First-principles data

With r2SCAN+U, we obtain for Co<sub>2</sub>Cs<sub>2</sub>O<sub>5</sub> (Cmcm) an atomic volume of 22 Å³/atom. With DFT-r2SCAN, we obtain for CoF<sub>4</sub>K (Cmc2<sub>1</sub>) a maximum local magnetic moment of 2.98 Bohr magnetons, a magnetization of 0.00 T and an energy gain of the FM state over the most stable alternative spin configuration of -98 meV per magnetic atom. Calculations on LaNi2B2 (I4/mmm) (no spin) with DFT-r2SCAN yield a D<sub>calc</sub> of 6.86 g/cm3, an atomization energy per atom of 5.52 eV per atom and a density of states at the Fermi level of 0.671 per eV per atom. With r2SCAN+rVV10, we obtain for AgPN2 (I-4m2) a D<sub>calc</sub> of 5.98 g/cm3, an energy relative to competing phases of 214 meV/atom and an atomization energy per atom of 4.18 eV per atom. With DFT-r2SCAN, we obtain for K2BiCl6 (P21/c) a D<sub>calc</sub> of 3.00 g/cm3, an energy relative to competing phases of 51 meV/atom, an atomization energy per atom of 2.84 eV per atom and a density of states at the Fermi level of 0.13 per eV per atom. With DFT-r2SCAN, we obtain for Cs<sub>3</sub>InSn<sub>5</sub> (I4mm) a net magnetic moment μ of 0.0 Bohr magnetons per atom. With r2SCAN+U+rVV10, we obtain for LiVCl3 (C2/m) a maximum local magnetic moment of 2.48 Bohr magnetons, a magnetization of 0.00 T and an energy gain of the FM state over the most stable alternative spin configuration of -10 meV per magnetic atom. Calculations on B<sub>2</sub>C<sub>7</sub>U<sub>7</sub> (Cmmm) with DFT-r2SCAN yield a D<sub>calc</sub> of 12.92 g/cm3, an energy relative to competing phases of 36 meV/atom, an atomization energy per atom of 6.82 eV per atom and a density of states at the Fermi level of 0.89 per eV per atom. With DFT-PBE, we obtain for LaPtSb (P4/nmm) a calculated energy band gap of 0.0 eV. With DFT-r2SCAN, we obtain for AsLaO<sub>4</sub> (I4<sub>1</sub>/a) a bulk modulus B of 137 GPa. With r2SCAN+rVV10, we obtain for Y(OH)2Cl (P21/m) a ΔE<sub>f</sub> of -2.4 eV per atom. Calculations on AsMn<sub>2</sub>Pd<sub>3</sub> (P-3m1) with DFT-r2SCAN yield a D<sub>calc</sub> of 9.20 g/cm3, an energy relative to competing phases of 83 meV/atom, an atomization energy per atom of 4.01 eV per atom and a density of states at the Fermi level of 0.37 per eV per atom.